Calculated properties

r2SCAN run on C2GeNb (space group P3m1), -2% (0001) biaxial strain finished: cell parameter a = 3.237 Å, cell parameter along the c axis = 22.53 Å, theoretical density = 6.159 g cm⁻³, average nearest-neighbor distance ⟨d_NN⟩ = 2.006 Å, minimum first-shell coordination distance d_min of C = 1.974 Å, first-shell C bond distance (max.) = 2.174 Å
MACE-MPA-0 (machine-learned potential) run on AuCu4In (space group C2/m) finished: lowest zone-center optical phonon frequency (negative if imaginary) = 75.74 cm⁻¹